Compound; Symmetry; Case; Method; Remark; Quadrupole coupling eQVzz/h of ²⁵Mg [MHz]; Net spin on the atom (in its Voronoi cell) [electrons]
periclase (MgO); -; substitutional osmium on the magnesium site (Os_Mg), charge +1, spin 1/2, about D4h symmetry, nucleus: Mg with 6 O at 2.07 to 2.13 Å, 3.02 Å from the atom with the most spin, mean of 4 alike; r2SCAN on HSE06 geometries; -; -1.78; 0.003
alpha-Al₂O₃; R3̄c, no. 167; substitutional fluorine on the oxygen site complexed with substitutional magnesium on the aluminum site (F_O–Mg_Al), charge +1, spin 1/2, about C1 symmetry, nucleus: Mg with 1 F at 1.93 Å and 5 O at 1.93 to 2.22 Å, part of the defect, 2.22 Å from the atom with the most spin; r2SCAN on HSE06 geometries; HSE06, which gave the structure, may spread the hole too far; 15.8; 0.004